Calculated properties

SrHfN2 (P4/nmm), neutral N vacancy, N-rich by r²SCAN -> formation energy 3.91 eV
AgInSnSe$_2$S$_2$ (Imma), neutral Ag vacancy, Ag-rich by r²SCAN -> formation energy 1.32 eV
Ca2HfZrN4 (P2/m), neutral N vacancy, N-rich by r²SCAN -> formation energy 3.41 eV
ordered CaTe$_{0.8}$S$_{0.2}$ (R$\bar{3}$m), neutral S vacancy, S-rich by r2SCAN+rVV10 -> formation energy 5.30 eV
Li$_7$Sr$_8$Mg$_3$Ga$_8$Al$_{14}$N$_{31}$ (P1), neutral Ga vacancy, Ga-rich by r²SCAN -> formation energy 2.59 eV
CrHf2N4 (Pbam), neutral N vacancy, N-rich by r²SCAN -> formation energy -0.50 eV
Cs$_4$Cd$_6$S$_9$ (P1), neutral Cd vacancy, Cd-rich by r2SCANh -> formation energy 2.01 eV
3R-LaCuO$_2$, neutral Cu vacancy, Cu-rich by r²SCAN -> formation energy 1.76 eV
Zr$_4$BN (C2/m), neutral B vacancy, B-rich by r²SCAN -> formation energy 1.95 eV
TlAg$_3$Al$_4$O$_{12}$ (Im$\bar{3}$), neutral O vacancy, O-rich by r²SCAN -> formation energy 2.39 eV
Si$_2$As$_2$H$_7$ (P$\bar{1}$), neutral Si vacancy, Si-rich by r²SCAN -> formation energy 0.15 eV
YIr$_3$ (Pm$\bar{3}$m), neutral Ir vacancy, Ir-rich by r²SCAN -> formation energy 0.64 eV